Computed values

hexagonal lanthanum oxide, Sn_La center, charge 0, spin 1/2, about C3v symmetry, nucleus: La with 7 O at 2.40 to 2.74 Å, 5.63 Å from the atom with the most spin, mean of 3 alike
functional: DFT-HSE06
remark: this charge is never the stable one; the isotropic part lacks core polarization
isotropic HFCC for lanthanum-139: 13.8 MHz
¹³⁹La dipolar hyperfine term A_dip (A∥ = A_iso + 2A_dip): 1.47 MHz